Computed values

SnTl2GeP4 (space group Fmm2) | WC (remark: doubtful: it includes the strain energy of another functional's geometry) | formation energy 0.15 eV per atom
scheelite GdTaO4 | MACE-MPA-0+D3(BJ) (machine-learned potential) | formation energy -3.45 eV per atom
Hf4Cu3 (space group I4/mmm) | DFT-PBEsol | formation energy -0.15 eV per atom
SrGeF6 (space group R-3) | BLYP (remark: doubtful: it includes the strain energy of another functional's geometry) | formation energy -3.09 eV per atom